## Nb$_{5}$SbO$_{6}$ in I4/mmm, #139
GGA-PBE results
D(E) averaged from about 0.4 eV below to about 0.4 eV above E$_{F}$: 0.367 states/eV per atom

## wurtzite-stannite Cu$_{2}$MnSiS$_{4}$
rSCAN results
remark: doubtful: it includes the strain energy of another functional's geometry
formation energy per atom: -0.73 eV/atom

## MoTe$_{4}$Br, neutral vacant Te site (site 1 of 4) in a sheet, 36-atom cell
HSE06@PBE results
ionisation energy: 5.22 eV

## (001) HfSn surface in P2$_{1}$3, #198, 11.2 Å film
PET-MAD-S 1.6 (machine-learned potential) results
specific surface energy: 1.41 J m⁻²

## ZrOSe in P4/nmm, (100) surface, 5.5 Å film
r²SCAN results
CBM depth below vacuum: 3.95 eV

## InAlN2 in P3m1, (11-20) surface, 6.7 Å film
PBEsol+D3 results
CBM depth below vacuum: 4.23 eV

## CsCNS, (100)-oriented slab, about 8 Å thick, with Se for the outermost S
PBE+D3(BJ) results
ionisation energy: 5.27 eV

## BaSrTi2O6 in R3m, Fe substituting for Ti (site 2 of 2), 1 in 8
HSE results
remark: doubtful
computed max. energy gap near E$_{F}$: 1.496 eV
experimental value: Ba0.5Sr0.5TiO3 (alloy, Pm-3m): optical gap 3.2 eV (film, spin-coated at 8000 rpm on Si(100), annealed 850 C, reflectance Tauc plot)

## InNbSe2Te2 in P2/m, I substituting for Te, 25% I
PBE+D3(BJ) results
unit-cell edge length a: 6.168 angstrom
c-axis lattice parameter: 6.971 angstrom
average nearest-neighbor distance at the 3-coordinate dopant site: 3.008 angstrom

## Zn$_{3}$Tl$_{3}$Al$_{2}$GaO$_{12}$ in Cm, #8
GGA-PBE results
mean atomic volume: 12.4 Å³ per atom

## ordered WSe$_{1.25}$Te$_{0.75}$ in Cm, #8, Ta on the W site (site 1 of 4), 1 in 8
rVV10 results
unit-cell edge length a: 27.73 angstrom
lattice parameter b: 3.465 angstrom
c-axis lattice parameter: 5.997 angstrom
average nearest-neighbor distance at the 6-coordinate dopant site: 2.620 angstrom
change in average atomic volume: 0.586 %

## NaNbSeS in P$\bar{6}$m2, #187
DFT-LDA results
remark: doubtful
directionally averaged hole effective mass (harmonic mean): 0.658 m0